Simulation summary

zinc-blende ZnS (F-43m), W on Zn's site / DD-RSH-CAM / d_NN(W–S) at q = +3 2.24 angstrom / displacement of W from the lattice site in charge state +3 0.04 angstrom / d_NN(W–S) at q = +2 2.30 angstrom / displacement of W from the lattice site in charge state +2 0.04 angstrom / d_NN(W–S) at q = +1 2.36 angstrom / displacement of W from the lattice site in charge state +1 0.12 angstrom